Computed values

rhombohedral CdGa4Sb4S (space group #160), +0.8% uniaxial strain along [11-20] / DFT-HSE06 / calculated bandgap 0.72 eV
HgMg2Zn2STe4 (space group P1), on the lattice of HgZn2Cd2STe4 / B1WC / calculated bandgap 1.78 eV
hexagonal Bi2Ge3O9 (space group #176) / M06-SX / calculated bandgap 4.88 eV
monoclinic ZrGe3O8 (space group #12) / WC / calculated bandgap 1.92 eV
monoclinic Mg3Y2CuAu (space group #5), C2 order / DFT-HSE06 / calculated bandgap 0.00 eV
Zr4GaB (space group P4/mcc), at 2.5 GPa / optPBE-vdW / calculated bandgap 0.00 eV
Y4SnSbS2 (space group P2/m), -2.4% biaxial strain in the (010) plane, other dimensions held / DFT-PBEsol / calculated bandgap 0.00 eV
tetragonal Mn2NiZnC (space group #123), spins up-up-down / DFT-PBEsol / calculated bandgap 0.00 eV